{"formula": "acetic acid on clean Re(0001)", "case": "coverage 0.95 per nm², intact", "xc": "vdW-DF2", "remark": "the same calculation in r2SCAN+rVV10 missed its lab check; at best metastable, as a reacted form is lower in r2SCAN+rVV10", "energy of adsorption, negative when adsorption is favorable [eV]": -0.64}
{"formula": "amorphous oxide with a metal composition of In:Ga:Zn = 3:2:1", "case": "Ga atom (neighbours O at 1.85, 1.85 and 1.90 Å; nearest metal Ga at 3.03 Å; 2.02 Å from the defect) with the most spin in its sphere at an O vacancy holding one H (charge 0; as H on metal; the missing O was bonded to 2 In, 1 Ga and 1 Zn; nearest metals Zn at 1.9 Å, Ga at 2.0 Å, In at 2.5 Å, In at 3.0 Å and In at 3.6 Å)", "xc": "LAK on r2SCAN geometries", "remark": "not checked against measurements; a learned potential made the glass; it may ionize in a larger cell; the isotropic part lacks core polarization; this form is never the stable one in HSE06", "⁶⁹Ga isotropic HFC constant [MHz]": 2732, "⁶⁹Ga hyperfine tensor principal component with the smallest absolute value [MHz]": 2662, "⁶⁹Ga hyperfine principal value (intermediate in magnitude) [MHz]": 2663, "⁶⁹Ga hyperfine coupling Azz (largest-magnitude principal value) [MHz]": 2870}
{"formula": "CO adsorbate on an AlN(10-10) slab whose top Al each carry one F and whose top N each carry one H", "case": "coverage 1.08 per nm², intact", "xc": "r2SCAN+rVV10", "adsorbate net charge from Bader analysis [e]": 0.02, "adsorption-induced vacuum level shift [eV]": -0.15}
{"formula": "B-Nb2O5", "sg": "C2/c", "case": "platinum dopant on a niobium site", "xc": "r2SCAN", "remark": "the spin is unsure", "number of unpaired electrons in the +2 charge state": 3, "number of unpaired electrons in the +1 charge state": 2, "number of unpaired electrons in the 0 charge state": 1, "number of unpaired electrons in the -1 charge state": 0.0, "Pt site-projected magnetic moment inside the PAW augmentation sphere, defect charge +2 [μB]": 0.71, "Pt site-projected magnetic moment inside the PAW augmentation sphere, defect charge +1 [μB]": 0.57}
{"formula": "interstitial O in amorphous Ga-Zn oxide (Ga:Zn = 2:1)", "case": "charge -2, as an oxide ion, with O bonded to Ga at 1.83 Å, Zn at 1.96 Å, Ga at 2.00 Å", "xc": "r2SCAN", "remark": "a learned potential made the glass", "ω_max of the defect (harmonic, host fixed) [cm^-1]": 690, "Bader charge q_Bader of that O [e]": -1.32}
{"formula": "Si–N bond cleavage by aqueous HF2⁻ in the silicon nitride cluster model Si(NH2)2(OH)-NHSiH3", "case": "1 further explicit water, etchant at 1 mol/L, an alternative to the lowest path found, associative path", "xc": "r2SCAN-D4/SMD//B3LYP-D4", "remark": "this method missed its lab check; with so few waters the barrier may be far off; ωB97M-V's Si-N barriers are far below those from measured etch rates", "overall free-energy barrier ΔG‡ (25 °C, largest climb from the reactants or any earlier minimum) [kJ mol⁻¹]": 64.5}
{"formula": "amorphous Ga-Zn mixed oxide with a molar Ga-to-Zn ratio of 1:1", "case": "O atom (bonded to 4 Zn; 3.72 Å from the defect) at an O vacancy (charge +2; the missing O was bonded to 3 Ga; nearest metals Ga at 1.8 Å, Ga at 1.8 Å, Ga at 2.3 Å, Zn at 3.3 Å and Zn at 3.4 Å)", "xc": "r2SCAN", "remark": "not checked against measurements; a learned potential made the glass; includes a lasting rearrangement of the glass; without the cell's charged background, about 0.2 eV higher per unit of positive charge; with the core hole its sign may differ", "initial-state O 1s binding energy relative to the average for oxygen in the defect-free film [eV]": -0.29, "O 1s BE shift (initial state only, same atom, defective minus pristine) [eV]": -0.15}
{"formula": "gaseous GaH2(OtBu)", "case": "name: (tert-butoxo)dihydridogallium", "xc": "G0W0@ωB97X-D3(BJ)//ωB97X-D3(BJ)", "remark": "not checked against measurements", "electron binding energy of occupied level 8, numbered downward from the highest with degenerate levels taken together [eV]": 15.5, "electron binding energy of occupied level 9, numbered downward from the highest with degenerate levels taken together [eV]": 16.1, "electron binding energy of occupied level 10, numbered downward from the highest with degenerate levels taken together [eV]": 18.4, "electron binding energy of occupied level 11, numbered downward from the highest with degenerate levels taken together [eV]": 22.4, "electron binding energy of occupied level 12, numbered downward from the highest with degenerate levels taken together [eV]": 24.7, "electron binding energy of occupied level 13, numbered downward from the highest with degenerate levels taken together [eV]": 26.4}
{"formula": "reaction Zr(C2H4)CpCl2* → ZrCpCl2* + C2H4* on Al-terminated D023-ZrAl3(110)", "xc": "harmonic transition-state theory on optB88-vdW//rev-vdW-DF2", "remark": "the same calculation in rev-vdW-DF2 missed its lab check on barriers", "log₁₀ of the forward rate constant kf (s⁻¹) at 200 °C": 12.0, "log₁₀ of the forward rate constant kf (s⁻¹) at 300 °C": 12.1, "log₁₀ of the forward rate constant kf (s⁻¹) at 400 °C": 12.2, "log10 of the site-normalized backward rate constant in s⁻¹ at unit coverages, 300 °C": 8.0}
{"formula": "2×1-reconstructed Si(001) with all other surface sites terminated by H", "case": "reaction I* + H* → HI(g) (recombinative desorption) at neighbouring atoms of two dimers in one row (Si-I and Ge-H), 2.36 nm² cell", "xc": "r2SCAN+rVV10", "remark": "its k-points omit Γ, so the gap may be too wide", "ε_HOMO of the starting slab relative to the vacuum level [eV]": -5.47, "energy of the slab's lowest unoccupied state relative to the vacuum level before reaction [eV]": -3.50, "top of the slab's occupied states referenced to vacuum after the step once any gaseous product has left [eV]": -5.12, "lowest unoccupied orbital energy of the slab on the vacuum scale after the step, once any gaseous product has left [eV]": -4.07}
{"formula": "O2 adsorbed on GaN(10-10), with one NH2 on each top Ga and one H on each top N", "case": "coverage 1.01 per nm², intact", "xc": "r2SCAN+rVV10", "shortest nonbonded O···H distance between adsorbate O and surface H [Å]": 2.45, "largest adsorption-induced change in O-O bond length [Å]": 0.002}
{"formula": "S at an O vacancy near the interface of SiO2 with the polar faces of 4H-SiC", "case": "0.9 Å into the amorphous SiO2 from interface 1, the Si face, (0001), of 4H-SiC against SiO2", "xc": "HSE06", "remark": "one site in one model", "net spin polarization N↑ − N↓ in charge state +1 [μB]": 1, "shortest bond length of the S atom, to Si, charge state +1 [Å]": 2.123, "intrinsic atomic orbital charge, S atom, q = +1 [e]": -0.05, "largest Hirshfeld atomic magnetic moment, on S, in charge state +1 [μB]": 0.57}
{"formula": "O diffusion into the Al/Rh-terminated RhAl(110) surface", "case": "1.3 O atoms/nm², from its most stable site on the surface to that up to 2.15 Å deep", "xc": "RPBE + harmonic transition-state theory on rescaled rev-vdW-DF2 geometries and vibrations", "remark": "not checked against measurements", "log₁₀[k(200 °C)/s⁻¹]": -23.9, "log₁₀[k(300 °C)/s⁻¹]": -17.5, "log₁₀[k(400 °C)/s⁻¹]": -13.0}
{"formula": "O_i in low-density a-InGaZnO4 (ρ = 5.24 g/cm³)", "case": "mean over sites", "xc": "HSE06", "remark": "a learned potential made the glass; not checked against measurements; it may sooner change its charge at most sites; a lower hop is often missed", "lowest single-hop barrier (charge 0, the O-O bond passes to another pair of O) [eV]": 1.46}
{"formula": "the reaction Pt(CH2CHCH2)2* → Pt(CH2CHCH2)* + CH2CHCH2* on Si-terminated PtSi(011) (axes b < a < c) precovered with 3.8 N(CH3)2 per nm²", "case": "1.58 nm² cell", "xc": "harmonic transition-state theory on RPBE//rev-vdW-DF2", "remark": "may be too fast, as any rise to the separated fragments isn't counted", "log10 of the unblocked reaction probability per gas-surface encounter at 300 °C (no blocking by the layer)": -18.5}
{"formula": "bimolecular gas-phase exchange ZrF4 + SiCl4 → ZrClF3 + SiCl3F", "xc": "ωB97X-D3(BJ)", "transition-state entropy at 298 K and 1 bar relative to the separated reactants, singlet path [J/(mol K)]": -163.8, "zero-point term in the enthalpy of activation for the singlet pathway, referenced to separated reactants [kJ mol⁻¹]": 3.8}
{"formula": "Ta-doped Σ13 (431)[-111] symmetric tilt grain boundary in fcc Cu", "case": "one solute atom per 0.98 nm²", "xc": "RPBE", "remark": "the same calculation in r2SCAN missed its lab check", "segregation energy at the most stable site, relative to a substitutional site in bulk Cu (negative = favorable segregation) [eV]": -0.57}
{"formula": "adsorbed tin cluster of 6 atoms on clean ZrN(100)", "case": "lowest form found, unreacted with the surface", "xc": "r2SCAN+rVV10", "remark": "this method missed its lab check; the flat form isn't level", "energy per atom to break the cluster up completely into isolated adatoms on the surface [eV]": -0.27, "dissociation energy for loss of one atom as an isolated adatom [eV]": -0.63, "Eb = (E_slab + n E_atom − E_cluster/slab)/n [eV]": 3.62, "energy to split into supported clusters of 4 and 2 atoms [eV]": -0.42, "energy to split into supported clusters of 3 and 3 atoms [eV]": -0.53}
{"formula": "amorphous In-Zn mixed oxide with a molar In-to-Zn ratio of 1:3", "case": "In atom (bonded to 4 O; 2.81 Å from the defect) at interstitial H (charge +1; as a hydroxyl; nearest metals Zn at 2.3 Å, Zn at 2.4 Å, In at 2.6 Å, In at 2.8 Å and In at 2.9 Å)", "xc": "HSE06 on r2SCAN geometries", "remark": "such values missed their lab check, which had only other elements; a learned potential made the glass", "¹¹⁵In NQCC (C_Q) [MHz]": 300}
{"formula": "reaction O2* → 2 O* on Ru(10-15) precovered with 2.2 tmm per nm²", "case": "1.35 nm² cell, tmm: trimethylenemethane", "xc": "optB88-vdW//rev-vdW-DF2", "remark": "the same calculation in rev-vdW-DF2 missed its lab check on clean surfaces' barriers; the layer rearranges into a lower form than its reference; counts from the reactant's rearranged layer; the search may have missed a lower arrangement of the layer; no saddle was found on the path", "height of the proposed path's energy maximum above the individually adsorbed products [eV]": 3.54}
{"formula": "amorphous Ga2O3", "case": "O atom (bonded to 3 Ga; 3.93 Å from the defect) at an O vacancy (charge 0; the missing O was bonded to 3 Ga; nearest metals Ga at 1.4 Å, Ga at 1.6 Å, Ga at 2.3 Å, Ga at 3.1 Å and Ga at 3.6 Å)", "xc": "r2SCAN", "remark": "not checked against measurements; a learned potential made the glass; with the core hole its sign may differ", "initial-state O 1s binding energy relative to the average for oxygen in the defect-free film [eV]": 0.08, "O 1s BE shift (initial state only, same atom, defective minus pristine) [eV]": -0.01}
{"formula": "second transition state in the aqueous oxidation of the Si-Si bond of Si(OH)3-SiH2CH3 (a cluster model of carbon-doped silicon) by peracetic acid", "case": "3 further explicit waters, etchant at 1 mol/L, multistep oxidation; at this point: H transfer", "xc": "ωB97M-V/SMD//B3LYP-D4", "Wiberg bond order (WBO) of the silicon–silicon bond to the leaving group": 0.83, "charge of the central Si in Knizia's intrinsic atomic orbital scheme [e]": 1.50, "IAO-derived partial atomic charge on the Si being displaced [e]": 0.53}
{"formula": "a-SiO2 with 2.1 OSiMe3/nm² and 2.1 OH/nm²", "case": "etch step (*O)3Si(OSi(CH3)3) + HF(g) + H2O(g) → (*O)3SiF + H2O(g) + Si(CH3)3(OH)(g) (HF replacing OSi(CH3)3, with H2O as the proton's relay), at the Si that starts bonded to O at 1.59, O at 1.61, O at 1.65 and O at 1.65 Å, whose 1.59 Å bond breaks, 1.45 nm² cell", "xc": "HSE06-D3(BJ)//r2SCAN+rVV10", "remark": "one patch of a glass that a learned potential made; one site of one small amorphous model; the product has a lower form", "theoretical thin-slab E_gap incl. surface states after reaction and desorption of any volatile product [eV]": 6.49, "top of the slab's occupied states relative to vacuum at the end of the step, with any evolved gas removed [eV]": -7.86, "bottom of the slab's unoccupied states relative to vacuum at the end of the step, with any evolved gas removed [eV]": -1.36}
{"formula": "surface Co(CO)3(NO) splitting into Co(CO)3 and NO, all adsorbed, on Co/Si-terminated CoSi(100) precovered with 3.4 CO per nm²", "case": "1.17 nm² cell", "xc": "r2SCAN+rVV10//rev-vdW-DF2", "remark": "the same calculation in rev-vdW-DF2 missed its lab check on clean surfaces' barriers; the barrier may be too high, as the path starts above the reactants' lowest state; the slab's lower magnetic state isn't used", "TS energy vs. gas-phase reactant [eV]": -1.82}
{"formula": "the reaction SiHF* → SiH* + F* on Si-terminated ZrSi2(021) (axes c < a < b)", "xc": "rev-vdW-DF2", "remark": "the barrier may be too low, as DFT didn't follow the whole path", "F-Si bond length in the transition state (breaking bond) [Å]": 2.19, "magnitude of the imaginary vibrational wavenumber at the saddle point, slab kept rigid [cm^-1]": 136, "net QTAIM charge on the adsorbate in the transition state [e]": -0.60, "ZPE difference between transition state and initial state [eV]": -0.04}
{"formula": "β-Si3N4(0001) with 6.0 NH2 and 6.0 NH per nm²", "case": "band of the antisymmetric N-H stretch of weakly hydrogen-bonded NH2 bonded to Si (one mode per cell) at the reacting site after the step N-H* + Hf(NMe2)4 → N-Hf(NMe2)3* + HNMe2, 1.5 nm² cell", "xc": "r2SCAN+rVV10", "remark": "such values missed their lab check in r2SCAN+rVV10; the product may have lower forms; rough for a hydrogen-bonded group", "anharmonic wavenumber estimated from a Morse potential [cm^-1]": 3438}
{"formula": "Ga_Cd-doped wurtzite CdS (P63mc, 6.25% of Cd sites, 1.2×10²¹ cm⁻³)", "case": "periodic array of neutral dopants, at the undoped r2SCAN+rVV10 lattice, no spin-orbit coupling", "xc": "LAK on r2SCAN geometries", "remark": "not checked against measurements", "Bloch spectral weight of the unfolded band at the Fermi level EF [%]": 70, "proportion of the band's wavefunction weight on Ga sites at E = EF [%]": 20, "site-projected band weight at the Fermi surface (replaced atom, before doping) [%]": 3.0}
{"formula": "gas-phase reaction SiHCl2OCH3 + CH3OH → SiHCl(OCH3)2 + HCl", "xc": "r2SCAN-D4//ωB97X-D3(BJ)", "remark": "the same calculation in ωB97M-V missed its lab check on activation energies; part of the path wasn't followed, so the barrier may be higher", "ΔH‡ (298 K, singlet path, vs. separated reactants) [kJ mol⁻¹]": 39.7}
{"formula": "amorphous oxide with a metal composition of In:Ga:Zn = 2:3:1", "case": "O atom (bonded to 3 Ga; 3.14 Å from the defect) at interstitial H (charge -1; as a hydroxyl; nearest metals In at 2.6 Å, Ga at 2.8 Å, In at 2.9 Å, Ga at 3.0 Å and In at 3.1 Å)", "xc": "r2SCAN", "remark": "such values missed their lab check; a learned potential made the glass; metals trap two of the electrons, and in HSE06 such forms are almost never as stable as charge +1; includes a lasting rearrangement of the glass", "¹⁷O quadrupolar coupling constant C_Q [MHz]": 4.56, "EFG asymmetry parameter η": 0.51}
{"formula": "o-HfO2", "sg": "Pca2_1", "case": "carbon–yttrium defect pair (C_O–Y_Hf), in its lowest form at each charge", "xc": "DD-r2SCAN", "remark": "the supercell may bias an open shell's anisotropy; not checked against measurements", "strain derivative of the formation energy in charge state 0 under tensile biaxial strain in the (001) plane [meV/%]": -409, "formation energy change per unit tensile strain under [100] uniaxial stress, defect charge 0 [meV/%]": -142}
{"formula": "ordered Hf0.5Zr0.5O2", "sg": "Pc", "case": "gallium–nitrogen defect pair (Ga_Hf–N_O), polar orthorhombic phase, Hf and Zr in alternate (001) planes, charge +3, spin 1/2, on the O site with 1 Hf and 2 Zr at a mean 2.11 Å, about C1 symmetry, nucleus: O with 1 N at 1.35 Å, 1 Hf at 2.16 Å and 1 Zr at 2.36 Å, 1.35 Å from the atom with the most spin", "xc": "r2SCAN on HSE06 geometries", "remark": "in a test radical the isotropic part was over 25% off the all-electron value", "isotropic hyperfine parameter a for ¹⁷O [MHz]": -16.9, "anisotropic ¹⁷O hyperfine coupling constant b (A∥ = a + 2b) [MHz]": -21.8}
{"formula": "bixbyite In2O3", "sg": "Ia-3", "case": "Pd on In's site, charge 0, spin 1/2, on the In site with 6 O at a mean 2.18 Å, about Ci symmetry, nucleus: In with 6 O at 2.14 to 2.24 Å, 3.35 Å from the atom with the most spin, mean of 2 alike, the lower in axial coupling's size of 2 such", "xc": "DD-PBE0 on HSE06 geometries", "remark": "rough, as it's sensitive to the k-mesh; the isotropic part lacks core polarization", "¹¹⁵In isotropic hyperfine constant [MHz]": -34.7, "¹¹⁵In anisotropic HF coupling A_aniso (A∥ = A_iso + 2A_aniso) [MHz]": 0.78}